Task: estimate the r2SCAN meta-GGA result for TlCuMnS2 [I-4m2].
Answer: total magnetic moment per atom 0.00 μB/atom

Q: What does HSE06 hybrid DFT give for Li$_2$Si$_2$O$_5$ (lithium disilicate) [Ccc2]?
A: The total magnetic moment per atom is 0.00 μB/atom.

Q: What does r2SCAN meta-GGA give for Y$_6$MgNi$_2$ [Immm]?
A: The total magnetic moment per atom is 0.00 μB/atom.

Task: estimate the r2SCAN meta-GGA result for Ta$_5$Mo$_3$ [P4/mmm].
Answer: total magnetic moment per atom 0.00 μB/atom

Q: What does HSE06 hybrid DFT give for YBiO$_3$ [R3c]?
A: The total magnetic moment per atom is 0.00 μB/atom.

Q: What does r²SCANh give for CaFeOSe [Pnma]?
A: The total magnetic moment per atom is 0.00 μB/atom.

Task: estimate the HSE06+D3 result for SiSe$_2$ (silicon diselenide) [Fdd2].
Answer: total magnetic moment per atom 0.00 μB/atom

Task: estimate the r2SCAN meta-GGA result for Sr$_2$CuGeSi$_2$ [Fmmm].
Answer: total magnetic moment per atom 0.00 μB/atom

Q: What does HSE06 hybrid DFT give for Na$_2$TiTeO$_6$ [R3]?
A: The total magnetic moment per atom is 0.00 μB/atom.

Task: estimate the r²SCANh result for WMo2O6 [P21/c].
Answer: total magnetic moment per atom 0.00 μB/atom

Q: What does HSE06 hybrid DFT give for SrZnF$_4$ [C2/c]?
A: The total magnetic moment per atom is 0.00 μB/atom.

Task: estimate the r2SCAN meta-GGA result for ZrRhCu [P4/nmm].
Answer: total magnetic moment per atom 0.00 μB/atom

Q: What does r²SCAN+rVV10 give for Sc$_2$AgSi$_2$ [P4/mbm]?
A: The total magnetic moment per atom is 0.00 μB/atom.

Task: estimate the r²SCAN+rVV10 result for NaY(SeO$_3$)$_2$ [R3].
Answer: total magnetic moment per atom 0.00 μB/atom

Q: What does r2SCAN meta-GGA give for double perovskite Ba$_2$YbTaO$_6$ (remark: the magnetic order is undecided)?
A: The total magnetic moment per atom is 0.10 μB/atom.

Task: estimate the r²SCAN+U result for BaNi2Sc8O15 [Cmc21] (remark: the magnetic order is undecided).
Answer: total magnetic moment per atom 0.00 μB/atom

Task: estimate the r2SCAN meta-GGA result for PaPt$_2$Al [P6$_3$/mmc].
Answer: total magnetic moment per atom 0.00 μB/atom

Q: What does r2SCAN meta-GGA give for Cu$_3$BSe$_4$ [I$\bar{4}$2m]?
A: The total magnetic moment per atom is 0.00 μB/atom.

Q: What does r²SCAN+rVV10 give for AgIn2AsTe2 [I-4m2]?
A: The total magnetic moment per atom is 0.00 μB/atom.

Q: What does r²SCANh give for perovskite bismuth indate [Pna2$_1$]?
A: The total magnetic moment per atom is 0.00 μB/atom.

Task: estimate the r²SCAN+rVV10 result for InVO4 [Cmcm].
Answer: total magnetic moment per atom 0.00 μB/atom

Task: estimate the r2SCAN meta-GGA result for Ag2CdSiS4 [Pna21].
Answer: total magnetic moment per atom 0.00 μB/atom

Q: What does DFT (PBEsol) give for BaNb$_7$O$_9$ [P4/mmm]?
A: The total magnetic moment per atom is 0.00 μB/atom.

Task: estimate the r2SCAN meta-GGA result for CaRh$_4$Ge$_2$ [P4$_2$/mnm].
Answer: total magnetic moment per atom 0.00 μB/atom